Simulation summary

Rh2Si [Pnma], interstitial Si by RPBE + defect scattering theory (remark: not checked against measurements; a host atom left its site as it relaxed; may depend on the cell's size) => average residual resistivity per at.% over crystal directions, dilute limit 94.3 μΩ cm per at.%
loss of Cl⁻ from IrOCl3 on gas-phase electron attachment to leave neutral IrOCl2 by CCSD(T)//ωB97X-D3(BJ) (remark: not checked against measurements; some of this molecule's thresholds have a large triples correction) => thermodynamic threshold (T = 0 K) -1.47 eV
free-standing Hf0.5Zr0.5O2 slab (parent phase: polar orthorhombic Pca21, orientation: (001), cation layers: 4), [001] polar axis, layer-by-layer Hf/Zr ordering, in-plane lattice vectors relaxed, as-cut reference areas, adsorbate-free, faces assigned by as-cut polarity by r2SCAN+rVV10 (remark: not checked against measurements; the film left that phase as it relaxed, and what it became depends on the search) => avg. O bond length (O CN = 2, positive polar face) 1.97 angstrom, mean net Bader charge of O coordinated to 2 metal atoms at the positive polar face -1.24 e, avg. O bond length (O CN = 4, positive polar face) 2.22 angstrom, mean net Bader charge of O coordinated to 4 metal atoms at the positive polar face -1.37 e
amorphous SiO2 with 4.1 OH per 100 Å² of surface, reaction O-H* + Mo(NtBu)2(NMe2)2 → O-Mo(NtBu)2(NMe2)* + HNMe2 (Mo(NtBu)2(NMe2)2 = bis(tert-butylimido)bis(dimethylamido)molybdenum), supercell area 1.45 nm², p_gas = 10 Pa by transition-state theory on ωB97M-V//r2SCAN+rVV10 (remark: r2SCAN+rVV10 missed its lab check on sticking probabilities; an upper limit; no saddle was found; one patch of a glass that a learned potential made; the slab has a lower form) => log10 of the probability of reaction per gas-surface collision at 250 °C 0.0
dissociative (e,2e) ionization of gas-phase Co(CO) to Co⁺ and neutral CO by PBE0-D3(BJ)//ωB97X-D3(BJ) (remark: not checked against measurements) => thermodynamic threshold (T = 0 K) 8.70 eV
ligand-exchange intermediate for IrF6(g) + SiH2I2(g) → IrF5I(g) + SiH2FI(g), quartet, whose only reacting bonds are the old Ir-F and the new Si-F by r2SCAN-D4//ωB97X-D3(BJ) (remark: not checked against measurements; strong spin-orbit coupling is left out) => ΔH_298 with respect to the isolated reactants -28.0 kJ/mol
cubic diamond (carbon), Tc_C, ground-state structure at each charge state q by HSE06 => CTL (0/-1) referenced to the valence band edge, cell volume changed hydrostatically by -1.5% 2.983 eV, CTL (0/-1) referenced to the valence band edge, cell volume changed hydrostatically by +1.5% 2.970 eV, charge transition level ε(0/-1) relative to the VBM at -2% biaxial strain in the (001) plane, most favorable defect orientation 2.977 eV, charge transition level ε(0/-1) relative to the VBM at +2% biaxial strain in the (001) plane, most favorable defect orientation 2.783 eV, (0/-1) charge transition level above the VBM at -1% strain under uniaxial stress along [110], most favorable defect orientation 2.961 eV, (0/-1) charge transition level above the VBM at +1% strain under uniaxial stress along [110], most favorable defect orientation 2.925 eV
Al(CH3)Cl2 on the Al/Ni-terminated (110) surface of NiAl by detailed balance with unit sticking on rev-vdW-DF2 (remark: this method missed its lab check on binding energies) => log10 k_des(200 °C) in s⁻¹ 1.4, log10 k_des(300 °C) in s⁻¹ 4.1, log10 k_des(400 °C) in s⁻¹ 6.0
wz-Al0.75Sc0.25N with a cation-site B concentration of 8.33%, (0001) film, +3% epitaxial strain, one Al32Sc12B4N48 SQS supercell by r2SCAN+rVV10 (remark: not checked against measurements) => stiffened longitudinal acoustic velocity along c 8.90 km/s
W(110) (clean surface), reaction Ru(dmpd)2 → C14H21Ru* + H* (by C-H scission; Ru(dmpd)2 = bis(2,4-dimethylpentadienyl)ruthenium), surface cell area 1.13 nm² by r2SCAN+rVV10 (remark: crowded by its periodic images) => Bader charge of the reacting C atom at the transition state -0.68 e, Bader charge of the reacting H atom at the transition state -0.12 e
InAs (F-43m) with Y on 6.25% of the In sites (1.1×10²¹ cm⁻³), periodic array of neutral dopants, at the undoped r2SCAN+rVV10 lattice, no spin-orbit coupling by HSE06 on r2SCAN geometries (remark: not checked against measurements) => change in VBM energy due to doping, with the host atom cores as reference -0.135 eV, VBM spectral weight 94 %, Y share of the VB edge 4.3 %, dopant-induced CB edge shift (host-core reference) 0.203 eV, retained spectral weight at the conduction band minimum (CBM) 89 %, yttrium character of the conduction band edge 1.2 %
initially clean Al(111) after adsorption of 1.2 O atoms per nm², removal of one surface atom as Al(g), 0.83 nm² supercell by rev-vdW-DF2//r2SCAN+rVV10 (remark: not checked against measurements; an upper bound) => energy required for removal at the least strongly held site found, any ligands being taken from the surface 4.21 eV